HSE06 on r2SCAN geometries run on a-InGaO (In:Ga = 3:1), In atom (neighbours O at 2.07, 2.15, 2.19, 2.29 and 2.32 Å; H at 1.86 Å; nearest metal In at 3.13 Å; 1.86 Å from the defect) at an O vacancy with one H 3.2 Å away (charge -1; as H on metal; the missing O was bonded to 4 In; the metals nearest to the vacant site are In at 1.8 Å, In at 1.8 Å, In at 2.4 Å, In at 3.8 Å and In at 3.8 Å) (remark: such values missed their lab check, which had only other elements; a learned potential made the glass; metals trap two of the electrons, and in HSE06 such forms are almost never as stable as charge +1) finished: ¹¹⁵In quadrupolar coupling constant C_Q = -215 MHz, asymmetry parameter η of the electric field gradient tensor = 0.51
LAK on r2SCAN geometries run on a-InZnO (In:Zn = 5:1), In atom (bonded to 5 O; 3.49 Å from the defect) at an O vacancy with one H 2.8 Å away (charge -1; as H on metal; the missing O was bonded to 2 In and 1 Zn; the metals nearest to the vacant site are In at 1.8 Å, Zn at 1.9 Å, In at 2.5 Å, Zn at 2.7 Å and In at 3.6 Å) (remark: such values missed their lab check, which had only other elements; a learned potential made the glass; it may ionize in a larger cell; metals trap two of the electrons, and in HSE06 such forms are almost never as stable as charge +1) finished: ¹¹⁵In quadrupolar coupling constant C_Q = -128 MHz
DFT-r2SCAN run on a-InGaO (In:Ga = 2:1), In atom (with a share of the trapped electrons; neighbours O at 2.16, 2.19, 2.26, 2.29 and 2.35 Å; nearest metal In at 2.75 Å; 2.08 Å from the defect) at an O vacancy (charge 0; the missing O was bonded to 4 In; nearest metals In at 1.8 Å, In at 2.1 Å, In at 2.3 Å, In at 2.7 Å and Ga at 3.7 Å) (remark: such values missed their lab check, which had only other elements; a learned potential made the glass) finished: ¹¹⁵In quadrupolar coupling constant C_Q = -233 MHz, asymmetry parameter η of the electric field gradient tensor = 0.36
LAK on r2SCAN geometries run on a-InZnO (In:Zn = 2:1), In atom (bonded to 6 O; to 5 O without the defect; 2.85 Å from the defect) at interstitial H (charge +1; as a hydroxyl; nearest metals In at 2.6 Å, In at 2.6 Å, In at 2.9 Å, In at 3.4 Å and In at 3.5 Å) (remark: such values missed their lab check, which had only other elements; a learned potential made the glass) finished: ¹¹⁵In quadrupolar coupling constant C_Q = -262 MHz